First-principles data

La on Zr's site next to Ti on Zr's site in monoclinic ZrO2 in P21/c (in its lowest form at each charge) was studied in DFT-HSE06 (remark: the supercell may bias an open shell's anisotropy; not checked against measurements), where its change in defect formation energy at -1.5% volumetric strain under hydrostatic deformation, charge state -2, Fermi level at the VBM equals 242 meV, its change in defect formation energy at +1.5% volumetric strain under hydrostatic deformation, charge state -2, Fermi level at the VBM equals -227 meV, its E_form(ε_biax = -2%) − E_form(ε_biax = 0), (001) plane, q = -2, E_F = E_V equals 489 meV, its E_form(ε_biax = +2%) − E_form(ε_biax = 0), (001) plane, q = -2, E_F = E_V equals -451 meV, its formation energy change ΔE_form at the VBM for defect charge -2 (uniaxial stress ∥ [100], -1% strain) equals 130 meV and its formation energy change ΔE_form at the VBM for defect charge -2 (uniaxial stress ∥ [100], +1% strain) equals -135 meV. Within DFT-HSE06, a complex of Sc at the Hf position and Sc at the Hf position (Sc(Hf)–Sc(Hf)) in ordered Hf₀.₅Zr₀.₅O₂ in Pc, no. 7 (atomically ordered alloy, global-minimum geometry for each charge state q) (remark: the pair may not be bound; not checked against measurements) is found to have a change in defect formation energy at -1.5% volumetric strain under hydrostatic deformation, charge state -2, Fermi level at the VBM of 45 meV, a change in defect formation energy at +1.5% volumetric strain under hydrostatic deformation, charge state -2, Fermi level at the VBM of -44 meV, an E_form(ε_biax = -2%) − E_form(ε_biax = 0), (001) plane, q = -2, E_F = E_V of -7 meV, an E_form(ε_biax = +2%) − E_form(ε_biax = 0), (001) plane, q = -2, E_F = E_V of -40 meV, a formation energy change ΔE_form at the VBM for defect charge -2 (uniaxial stress ∥ [100], -1% strain) of -45 meV and a formation energy change ΔE_form at the VBM for defect charge -2 (uniaxial stress ∥ [100], +1% strain) of 38 meV. A complex of Mg at the Si position and N at the O position (Mg(Si)–N(O)) in low quartz (O₂Si) (lowest-energy configuration for each charge state) was studied in DFT-HSE06 (remark: the supercell may bias an open shell's anisotropy; depends on the cell's size; not checked against measurements), where its change in defect formation energy at -1.5% volumetric strain under hydrostatic deformation, charge state +1, Fermi level at the VBM equals -50 meV, its change in defect formation energy at +1.5% volumetric strain under hydrostatic deformation, charge state +1, Fermi level at the VBM equals 61 meV, its E_form(ε_biax = -2%) − E_form(ε_biax = 0), (001) plane, q = +1, E_F = E_V equals 10 meV, its E_form(ε_biax = +2%) − E_form(ε_biax = 0), (001) plane, q = +1, E_F = E_V equals 52 meV, its change in defect formation energy at -1% strain under uniaxial stress along [100] for charge state +1, most favorable orientation, Fermi level at the VBM equals -7 meV and its change in defect formation energy at +1% strain under uniaxial stress along [100] for charge state +1, most favorable orientation, Fermi level at the VBM equals 4 meV. A complex of O at the As position and Si at the Al position (O(As)–Si(Al)) in zinc blende AlAs (lowest-energy configuration for each charge state) was studied in DFT-HSE06 (remark: the pair may not be bound; not checked against measurements), where its change in defect formation energy at -1.5% volumetric strain under hydrostatic deformation, charge state +2, Fermi level at the VBM equals -53 meV, its change in defect formation energy at +1.5% volumetric strain under hydrostatic deformation, charge state +2, Fermi level at the VBM equals 41 meV, its change in defect formation energy at -2% biaxial strain in the (001) plane, most favorable orientation, charge state +2, Fermi level at the VBM equals -103 meV, its change in defect formation energy at +2% biaxial strain in the (001) plane, most favorable orientation, charge state +2, Fermi level at the VBM equals 211 meV, its change in defect formation energy at -1% strain under uniaxial stress along [110] for charge state +2, most favorable orientation, Fermi level at the VBM equals 10 meV and its change in defect formation energy at +1% strain under uniaxial stress along [110] for charge state +2, most favorable orientation, Fermi level at the VBM equals 43 meV. Within DFT-HSE06, S on As's site next to Zn on Ga's site in CuAu-I ordered InGaAs2 in P-4m2 (an ordered alloy, in its lowest form at each charge) (remark: not checked against measurements) is found to have a hydrostatic strain-induced shift in formation energy for charge state q = 0 at ΔV/V = -1.5% of -27 meV, a hydrostatic strain-induced shift in formation energy for charge state q = 0 at ΔV/V = +1.5% of 24 meV, a strain-induced shift in formation energy under -2% in-plane biaxial strain on (001), charge state q = 0 of -27 meV, a strain-induced shift in formation energy under +2% in-plane biaxial strain on (001), charge state q = 0 of 8 meV, a formation energy at -1% strain under uniaxial stress along [100] (tetragonal axes) relative to the unstrained crystal, charge state 0, energetically most favourable orientation of -10 meV and a formation energy at +1% strain under uniaxial stress along [100] (tetragonal axes) relative to the unstrained crystal, charge state 0, energetically most favourable orientation of -2 meV. Re at the Mg position (Re(Mg)) in rock salt MgO (lowest-energy configuration for each charge state) was studied in DFT-HSE06 (remark: the supercell may bias an open shell's anisotropy; not checked against measurements), where its hydrostatic strain-induced shift in formation energy for charge state q = 0 at ΔV/V = -1.5% equals 54 meV, its hydrostatic strain-induced shift in formation energy for charge state q = 0 at ΔV/V = +1.5% equals -49 meV, its E_f(ε) − E_f(0) for charge state q = 0, biaxial strain ε = -2% in the (001) plane, most favorable orientation equals 84 meV, its E_f(ε) − E_f(0) for charge state q = 0, biaxial strain ε = +2% in the (001) plane, most favorable orientation equals -86 meV, its change in defect formation energy at -1% strain under uniaxial stress along [110] for charge state 0, most favorable orientation equals 13 meV and its change in defect formation energy at +1% strain under uniaxial stress along [110] for charge state 0, most favorable orientation equals -29 meV. A complex of In at the Hf position and Ta at the Hf position (In(Hf)–Ta(Hf)) in m-HfO₂ (lowest-energy configuration for each charge state) was studied in DFT-HSE06 (remark: not checked against measurements), where its hydrostatic strain-induced shift in formation energy for charge state q = 0 at ΔV/V = -1.5% equals -18 meV, its hydrostatic strain-induced shift in formation energy for charge state q = 0 at ΔV/V = +1.5% equals 14 meV, its strain-induced shift in formation energy under -2% in-plane biaxial strain on (001), charge state q = 0 equals -90 meV, its strain-induced shift in formation energy under +2% in-plane biaxial strain on (001), charge state q = 0 equals 48 meV, its ΔE_f (q = 0) at -1% strain under uniaxial stress along [100] equals -9 meV and its ΔE_f (q = 0) at +1% strain under uniaxial stress along [100] equals 7 meV. Within DFT-HSE06, Mn on Ga's site next to Si on Ga's site in wurtzite GaN in P63mc (in its lowest form at each charge) (remark: not checked against measurements) is found to have a hydrostatic strain-induced shift in formation energy for charge state q = 0 at ΔV/V = -1.5% of -28 meV, a hydrostatic strain-induced shift in formation energy for charge state q = 0 at ΔV/V = +1.5% of 25 meV, a strain-induced shift in formation energy under -2% in-plane biaxial strain on (001), charge state q = 0 of -93 meV, a strain-induced shift in formation energy under +2% in-plane biaxial strain on (001), charge state q = 0 of 50 meV, a change in defect formation energy at -1% strain under uniaxial stress along [100] for charge state 0, most favorable orientation of -14 meV and a change in defect formation energy at +1% strain under uniaxial stress along [100] for charge state 0, most favorable orientation of 10 meV. A complex of Hf at the Al position and a vacant O site (Hf(Al)–Va(O)) in α-Al₂O₃ (lowest-energy configuration for each charge state) was studied in DFT-HSE06 (remark: the supercell may bias an open shell's anisotropy; not checked against measurements), where its hydrostatic strain-induced shift in formation energy for charge state q = 0 at ΔV/V = -1.5% equals 184 meV, its hydrostatic strain-induced shift in formation energy for charge state q = 0 at ΔV/V = +1.5% equals -185 meV, its strain-induced shift in formation energy under -2% in-plane biaxial strain on (001), charge state q = 0 equals 378 meV, its strain-induced shift in formation energy under +2% in-plane biaxial strain on (001), charge state q = 0 equals -425 meV, its change in defect formation energy at -1% strain under uniaxial stress along [100] for charge state 0, most favorable orientation equals 33 meV and its change in defect formation energy at +1% strain under uniaxial stress along [100] for charge state 0, most favorable orientation equals -95 meV. Within DFT-HSE06, a complex of B at the Si position and P at the Si position (B(Si)–P(Si)) in HfO₄Si in I4₁/amd, no. 141 (lowest-energy configuration for each charge state) (remark: the pair may not be bound; not checked against measurements) is found to have a change in defect formation energy at -1.5% volumetric strain under hydrostatic deformation, charge state -2, Fermi level at the VBM of -31 meV, a change in defect formation energy at +1.5% volumetric strain under hydrostatic deformation, charge state -2, Fermi level at the VBM of 5 meV, an E_form(ε_biax = -2%) − E_form(ε_biax = 0), (001) plane, q = -2, E_F = E_V of -166 meV, an E_form(ε_biax = +2%) − E_form(ε_biax = 0), (001) plane, q = -2, E_F = E_V of 10 meV, a change in defect formation energy at -1% strain under uniaxial stress along [100] for charge state -2, most favorable orientation, Fermi level at the VBM of -38 meV and a change in defect formation energy at +1% strain under uniaxial stress along [100] for charge state -2, most favorable orientation, Fermi level at the VBM of 15 meV. Within DFT-HSE06, a complex of Mg at the Ga position and a vacant Ga site (Mg(Ga)–Va(Ga)) in 3C-GaP (lowest-energy configuration for each charge state) (remark: the pair may not be bound; not checked against measurements) is found to have a change in defect formation energy at -1.5% volumetric strain under hydrostatic deformation, charge state -4, Fermi level at the VBM of -43 meV, a change in defect formation energy at +1.5% volumetric strain under hydrostatic deformation, charge state -4, Fermi level at the VBM of 20 meV, a change in defect formation energy at -2% biaxial strain in the (001) plane, most favorable orientation, charge state -4, Fermi level at the VBM of -454 meV, a change in defect formation energy at +2% biaxial strain in the (001) plane, most favorable orientation, charge state -4, Fermi level at the VBM of -578 meV, a change in defect formation energy at -1% strain under uniaxial stress along [110] for charge state -4, most favorable orientation, Fermi level at the VBM of -269 meV and a change in defect formation energy at +1% strain under uniaxial stress along [110] for charge state -4, most favorable orientation, Fermi level at the VBM of -135 meV. Within DFT-HSE06, a complex of a vacancy and an interstitial F atom (Va(Ge)–Fᵢ) in diamond-cubic Ge (lowest-energy configuration for each charge state) (remark: the spin is unsure) is found to have a change in defect formation energy at -1.5% volumetric strain under hydrostatic deformation, charge state -1, Fermi level at the VBM of -20 meV, a change in defect formation energy at +1.5% volumetric strain under hydrostatic deformation, charge state -1, Fermi level at the VBM of 6 meV, a change in defect formation energy at -1% strain under uniaxial stress along [110] for charge state -1, most favorable orientation, Fermi level at the VBM of -138 meV and a change in defect formation energy at +1% strain under uniaxial stress along [110] for charge state -1, most favorable orientation, Fermi level at the VBM of -87 meV. Ni at the Sn position (Ni(Sn)) in rutile O₂Sn in P4₂/mnm, no. 136 (lowest-energy configuration for each charge state) was studied in DFT-HSE06 (remark: the spin is unsure; the supercell may bias an open shell's anisotropy; not checked against measurements), where its change in defect formation energy at -1.5% volumetric strain under hydrostatic deformation, charge state -1, Fermi level at the VBM equals -90 meV, its change in defect formation energy at +1.5% volumetric strain under hydrostatic deformation, charge state -1, Fermi level at the VBM equals 81 meV, its E_form(ε_biax = -2%) − E_form(ε_biax = 0), (001) plane, q = -1, E_F = E_V equals -137 meV, its E_form(ε_biax = +2%) − E_form(ε_biax = 0), (001) plane, q = -1, E_F = E_V equals 92 meV, its formation energy change ΔE_form at the VBM for defect charge -1 (uniaxial stress ∥ [100], -1% strain) equals -10 meV and its formation energy change ΔE_form at the VBM for defect charge -1 (uniaxial stress ∥ [100], +1% strain) equals 14 meV. Within DFT-HSE06, Li on Zn's site next to Si on Zn's site in wurtzite ZnO in P63mc (in its lowest form at each charge) (remark: not checked against measurements) is found to have a change in defect formation energy at -1.5% volumetric strain under hydrostatic deformation, charge state +1, Fermi level at the VBM of -68 meV, a change in defect formation energy at +1.5% volumetric strain under hydrostatic deformation, charge state +1, Fermi level at the VBM of 54 meV, an E_form(ε_biax = -2%) − E_form(ε_biax = 0), (001) plane, q = +1, E_F = E_V of -72 meV, an E_form(ε_biax = +2%) − E_form(ε_biax = 0), (001) plane, q = +1, E_F = E_V of 34 meV, a change in defect formation energy at -1% strain under uniaxial stress along [100] for charge state +1, most favorable orientation, Fermi level at the VBM of 4 meV and a change in defect formation energy at +1% strain under uniaxial stress along [100] for charge state +1, most favorable orientation, Fermi level at the VBM of 21 meV. Within DFT-HSE06, Ru at the Ga position (Ru(Ga)) in zinc blende AsGa in F4̄3m, no. 216 (lowest-energy configuration for each charge state) (remark: the spin is unsure) is found to have a change in defect formation energy at -1.5% volumetric strain under hydrostatic deformation, charge state -1, Fermi level at the VBM of -12 meV, a change in defect formation energy at +1.5% volumetric strain under hydrostatic deformation, charge state -1, Fermi level at the VBM of 11 meV, a change in defect formation energy at -2% biaxial strain in the (001) plane, most favorable orientation, charge state -1, Fermi level at the VBM of -160 meV, a change in defect formation energy at +2% biaxial strain in the (001) plane, most favorable orientation, charge state -1, Fermi level at the VBM of -260 meV, a change in defect formation energy at -1% strain under uniaxial stress along [110] for charge state -1, most favorable orientation, Fermi level at the VBM of -101 meV and a change in defect formation energy at +1% strain under uniaxial stress along [110] for charge state -1, most favorable orientation, Fermi level at the VBM of -54 meV. A complex of F at the O position and Ga at the Ge position (F(O)–Ga(Ge)) in rutile GeO₂ (lowest-energy configuration for each charge state) was studied in DFT-HSE06 (remark: not checked against measurements), where its hydrostatic strain-induced shift in formation energy for charge state q = 0 at ΔV/V = -1.5% equals 88 meV, its hydrostatic strain-induced shift in formation energy for charge state q = 0 at ΔV/V = +1.5% equals -88 meV, its strain-induced shift in formation energy under -2% in-plane biaxial strain on (001), charge state q = 0 equals 140 meV, its strain-induced shift in formation energy under +2% in-plane biaxial strain on (001), charge state q = 0 equals -152 meV, its ΔE_f (q = 0) at -1% strain under uniaxial stress along [100] equals 19 meV and its ΔE_f (q = 0) at +1% strain under uniaxial stress along [100] equals -21 meV.